Relaxed structures from a DFT study of SiHI2 adsorbed on Ni-terminated δ-Ni2Si(100) (axes b < a < c) precovered with 13.4 Si per nm²

They can include metastable forms and reference structures, such as a clean host or a free molecule. Learned potentials proposed many of the starting structures, and made any amorphous part.

A slab (HI2Ni48Si39), relaxed in rev-vdW-DF2 with the first 32 atoms held:
90
Lattice="10.2355 0 0 -0.551 10.2207 0 0 0 25" pbc="T T F"
Ni 0.311 1.679 6
Ni 7.85 4.234 6
Ni 5.154 6.789 6
Ni 2.457 9.344 6
Ni 4.737 0.949 6.646
Ni 2.041 3.504 6.646
Ni 9.58 6.059 6.646
Ni 6.883 8.614 6.646
Si 9.008 0.055 6.872
Si 6.311 2.61 6.872
Si 3.615 5.165 6.872
Si 0.918 7.72 6.872
Si 2.542 1.332 7.232
Si -0.155 3.887 7.232
Si 7.384 6.443 7.232
Si 4.687 8.998 7.232
Ni 8.507 2.226 7.459
Ni 5.81 4.782 7.459
Ni 3.114 7.337 7.459
Ni 0.417 9.892 7.459
Ni 6.777 0.401 8.104
Ni 4.081 2.956 8.104
Ni 1.384 5.511 8.104
Ni 8.923 8.067 8.104
Ni 0.762 2.154 8.508
Ni 8.3 4.709 8.508
Ni 5.604 7.264 8.508
Ni 2.907 9.819 8.508
Ni 9.268 0.329 9.154
Ni 6.571 2.884 9.154
Ni 3.874 5.439 9.154
Ni 1.178 7.994 9.154
Si 5.005 1.227 9.306
Si 2.3 3.784 9.294
Si 9.843 6.336 9.315
Si 7.144 8.894 9.291
Si 8.764 2.51 9.696
Si 6.087 5.053 9.687
Si 3.384 7.596 9.733
Si 0.657 10.184 9.714
Ni 2.809 1.617 9.884
Ni 0.092 4.154 9.931
Ni 7.646 6.715 9.918
Ni 4.948 9.277 9.91
Ni 7.295 0.902 10.648
Ni 1.85 5.967 10.589
Ni 9.365 8.596 10.642
Ni 4.582 3.491 10.68
Ni 2.393 9.317 11.005
Ni 5.109 6.633 11.129
Ni 0.152 1.592 11.156
Ni 7.732 4.109 11.197
Ni 6.846 8.586 11.547
Ni 4.656 0.91 11.562
Ni 2.026 3.431 11.554
Ni 9.503 6.025 11.59
Si 0.836 7.632 11.9
Si 6.235 2.507 11.984
Si 3.535 5.074 12.045
Si 2.427 1.238 12.092
Si 7.295 6.394 12.147
Si 4.627 8.928 12.146
Si 8.376 10.193 12.123
Si -0.192 3.818 12.173
Ni 3.042 7.351 12.423
Ni 0.439 9.785 12.579
Ni 5.746 4.777 12.849
Ni 8.514 2.2 12.851
Ni 6.639 0.325 13.045
Ni 1.336 5.411 13.034
Ni 3.904 2.72 13.197
Ni 8.755 7.995 13.226
Si 7.838 4.254 13.724
Si 4.919 6.708 13.825
Si 0.218 1.452 13.867
Si 6.64 8.441 14.039
Si 2.155 9.03 14.045
Si 4.459 0.582 14.054
Si 1.845 3.302 14.059
Si 9.505 5.985 14.095
Si 7.217 1.901 14.715
Si 5.423 3.461 14.713
Si 2.677 6.767 14.688
Si -0.262 9.367 14.803
Si 1.104 5.159 15.473
Si 5.763 10.127 15.531
Si 5.087 4.41 16.831
H 3.826 5.169 17.069
I 6.957 6.007 17.212
I 5.116 2.577 18.485

A slab (HI2Ni48Si39), relaxed in rev-vdW-DF2 with the first 32 atoms held:
90
Lattice="10.2355 0 0 -0.551 10.2207 0 0 0 25" pbc="T T F"
Ni 0.311 1.679 6
Ni 7.85 4.234 6
Ni 5.154 6.789 6
Ni 2.457 9.344 6
Ni 4.737 0.949 6.646
Ni 2.041 3.504 6.646
Ni 9.58 6.059 6.646
Ni 6.883 8.614 6.646
Si 9.008 0.055 6.872
Si 6.311 2.61 6.872
Si 3.615 5.165 6.872
Si 0.918 7.72 6.872
Si 2.542 1.332 7.232
Si -0.155 3.887 7.232
Si 7.384 6.443 7.232
Si 4.687 8.998 7.232
Ni 8.507 2.226 7.459
Ni 5.81 4.782 7.459
Ni 3.114 7.337 7.459
Ni 0.417 9.892 7.459
Ni 6.777 0.401 8.104
Ni 4.081 2.956 8.104
Ni 1.384 5.511 8.104
Ni 8.923 8.067 8.104
Ni 0.762 2.154 8.508
Ni 8.3 4.709 8.508
Ni 5.604 7.264 8.508
Ni 2.907 9.819 8.508
Ni 9.268 0.329 9.154
Ni 6.571 2.884 9.154
Ni 3.874 5.439 9.154
Ni 1.178 7.994 9.154
Si 5.001 1.226 9.315
Si 2.302 3.783 9.291
Si 9.847 6.337 9.305
Si 7.142 8.895 9.293
Si 8.777 2.486 9.733
Si 6.05 5.074 9.714
Si 3.37 7.62 9.696
Si 0.693 10.164 9.687
Ni 2.804 1.605 9.918
Ni 0.106 4.166 9.91
Ni 7.651 6.728 9.884
Ni 4.934 9.265 9.93
Ni 7.242 0.857 10.589
Ni 4.523 3.485 10.642
Ni 1.902 6.012 10.648
Ni 9.425 8.601 10.679
Ni 7.786 4.207 11.005
Ni 0.267 1.523 11.129
Ni 4.995 6.703 11.156
Ni 2.339 9.219 11.196
Ni 2.004 3.476 11.547
Ni 4.66 0.914 11.59
Ni 9.499 6.02 11.562
Ni 6.868 8.541 11.554
Si 6.229 2.522 11.901
Si 0.842 7.617 11.983
Si 8.377 10.185 12.043
Si 2.453 1.284 12.146
Si 10.02 3.818 12.145
Si 3.533 5.082 12.123
Si 7.269 6.348 12.091
Si 4.651 8.928 12.173
Ni 8.435 2.241 12.423
Ni 5.832 4.674 12.579
Ni 0.353 9.887 12.849
Ni 3.121 7.31 12.85
Ni 6.73 0.3 13.033
Ni 1.246 5.435 13.045
Ni 3.914 2.885 13.225
Ni 8.746 7.83 13.196
Si 2.446 9.365 13.722
Si 0.077 1.597 13.824
Si 5.061 6.562 13.866
Si 1.798 3.331 14.039
Si 7.549 3.92 14.046
Si 4.665 0.875 14.095
Si 9.302 5.693 14.053
Si 6.688 8.412 14.058
Si 8.07 1.655 14.688
Si 1.824 7.012 14.715
Si 0.029 8.571 14.714
Si 5.131 4.256 14.803
Si 6.499 0.046 15.473
Si 0.921 5.016 15.532
Si -0.303 9.522 16.832
H 9.218 0.05 17.078
I 2.106 0.914 17.206
I -0.25 7.693 18.491

A slab (HI2Ni48Si39), relaxed in rev-vdW-DF2 with the first 32 atoms held:
90
Lattice="10.2355 0 0 -0.551 10.2207 0 0 0 25" pbc="T T F"
Ni 0.311 1.679 6
Ni 7.85 4.234 6
Ni 5.154 6.789 6
Ni 2.457 9.344 6
Ni 4.737 0.949 6.646
Ni 2.041 3.504 6.646
Ni 9.58 6.059 6.646
Ni 6.883 8.614 6.646
Si 9.008 0.055 6.872
Si 6.311 2.61 6.872
Si 3.615 5.165 6.872
Si 0.918 7.72 6.872
Si 2.542 1.332 7.232
Si -0.155 3.887 7.232
Si 7.384 6.443 7.232
Si 4.687 8.998 7.232
Ni 8.507 2.226 7.459
Ni 5.81 4.782 7.459
Ni 3.114 7.337 7.459
Ni 0.417 9.892 7.459
Ni 6.777 0.401 8.104
Ni 4.081 2.956 8.104
Ni 1.384 5.511 8.104
Ni 8.923 8.067 8.104
Ni 0.762 2.154 8.508
Ni 8.3 4.709 8.508
Ni 5.604 7.264 8.508
Ni 2.907 9.819 8.508
Ni 9.268 0.329 9.154
Ni 6.571 2.884 9.154
Ni 3.874 5.439 9.154
Ni 1.178 7.994 9.154
Si 5.002 1.223 9.299
Si 2.305 3.783 9.303
Si 9.843 6.335 9.288
Si 7.144 8.893 9.317
Si 8.753 2.509 9.736
Si 6.065 5.073 9.689
Si 3.381 7.61 9.697
Si 0.697 10.148 9.71
Ni 2.813 1.611 9.891
Ni 0.111 4.164 9.906
Ni 7.64 6.72 9.918
Ni 4.939 9.258 9.932
Ni 7.203 0.885 10.585
Ni 1.854 6.055 10.642
Ni 9.428 8.541 10.64
Ni 4.588 3.487 10.681
Ni 0.299 1.614 11.001
Ni 7.7 4.185 11.124
Ni 5.035 6.673 11.198
Ni 2.386 9.198 11.151
Ni 9.552 6.025 11.545
Ni 4.665 0.949 11.566
Ni 2.016 3.424 11.559
Ni 6.851 8.542 11.595
Si 8.379 10.187 11.898
Si 6.232 2.531 12.036
Si 3.52 5.09 11.975
Si 2.462 1.231 12.111
Si 10.018 3.823 12.139
Si 7.34 6.358 12.147
Si 0.842 7.642 12.108
Si 4.617 8.971 12.175
Ni 8.528 2.15 12.395
Ni 0.318 9.914 12.584
Ni 5.817 4.718 12.847
Ni 3.084 7.361 12.843
Ni 6.679 0.351 13.036
Ni 1.32 5.374 13.025
Ni 3.857 2.799 13.241
Ni 8.863 7.905 13.226
Si 5.174 6.783 13.715
Si 7.793 3.999 13.803
Si 2.238 9.243 13.877
Si 0.006 1.375 14.033
Si 1.674 3.216 14.047
Si 9.424 5.808 14.022
Si 4.544 0.75 14.064
Si 6.814 8.546 14.101
Si 7.949 1.772 14.666
Si 4.528 4.412 14.725
Si 2.833 6.077 14.708
Si -0.076 9.197 14.804
Si 6.439 0.125 15.478
Si 0.91 5.036 15.513
Si 5.246 4.672 16.955
I 7.672 4.781 17.453
I 4.31 6.932 17.549
H 4.648 3.724 17.943

A slab (HI2Ni48Si39), relaxed in rev-vdW-DF2 with the first 32 atoms held:
90
Lattice="10.2355 0 0 -0.551 10.2207 0 0 0 25" pbc="T T F"
Ni 0.311 1.679 6
Ni 7.85 4.234 6
Ni 5.154 6.789 6
Ni 2.457 9.344 6
Ni 4.737 0.949 6.646
Ni 2.041 3.504 6.646
Ni 9.58 6.059 6.646
Ni 6.883 8.614 6.646
Si 9.008 0.055 6.872
Si 6.311 2.61 6.872
Si 3.615 5.165 6.872
Si 0.918 7.72 6.872
Si 2.542 1.332 7.232
Si -0.155 3.887 7.232
Si 7.384 6.443 7.232
Si 4.687 8.998 7.232
Ni 8.507 2.226 7.459
Ni 5.81 4.782 7.459
Ni 3.114 7.337 7.459
Ni 0.417 9.892 7.459
Ni 6.777 0.401 8.104
Ni 4.081 2.956 8.104
Ni 1.384 5.511 8.104
Ni 8.923 8.067 8.104
Ni 0.762 2.154 8.508
Ni 8.3 4.709 8.508
Ni 5.604 7.264 8.508
Ni 2.907 9.819 8.508
Ni 9.268 0.329 9.154
Ni 6.571 2.884 9.154
Ni 3.874 5.439 9.154
Ni 1.178 7.994 9.154
Si 5.001 1.224 9.286
Si 2.303 3.782 9.309
Si 9.845 6.335 9.297
Si 7.148 8.894 9.309
Si 8.776 2.498 9.7
Si 6.087 5.04 9.711
Si 3.358 7.621 9.734
Si 0.673 10.181 9.687
Ni 2.798 1.606 9.917
Ni 0.099 4.15 9.928
Ni 7.656 6.724 9.891
Ni 4.953 9.272 9.906
Ni 7.25 0.936 10.639
Ni 4.58 3.43 10.637
Ni 1.813 6.003 10.589
Ni 9.434 8.6 10.689
Ni 5.131 6.727 11.007
Ni 7.777 4.092 11.144
Ni 2.299 9.286 11.131
Ni 0.198 1.551 11.197
Ni 4.706 0.908 11.541
Ni 2.013 3.425 11.581
Ni 9.511 6.053 11.56
Ni 6.853 8.531 11.57
Si 3.532 5.079 11.902
Si 8.359 10.195 11.986
Si 2.494 1.237 12.148
Si 6.231 2.53 12.093
Si 7.302 6.332 12.104
Si 0.837 7.636 12.055
Si 4.616 8.93 12.139
Si 10.02 3.858 12.169
Ni 3.133 7.262 12.43
Ni 5.706 4.8 12.58
Ni 8.477 2.247 12.803
Ni 0.417 9.824 12.866
Ni 6.696 0.264 13.029
Ni 1.294 5.456 13.03
Ni 4.02 2.783 13.216
Ni 8.704 7.883 13.228
Si 0.322 1.669 13.722
Si 2.386 9.104 13.839
Si 7.629 4.122 13.862
Si 4.571 0.694 14.029
Si 1.974 3.422 14.085
Si 9.392 5.841 14.065
Si 4.851 6.474 14.052
Si 6.528 8.322 14.054
Si 8.224 0.966 14.671
Si 2.561 6.872 14.703
Si 9.338 9.487 14.725
Si 5.317 4.07 14.798
Si 1.047 5.203 15.47
Si 5.755 10.151 15.516
Si -0.22 9.659 16.968
I 2.482 0.68 17.16
H 9.579 0.287 17.701
I -0.151 7.529 18.212
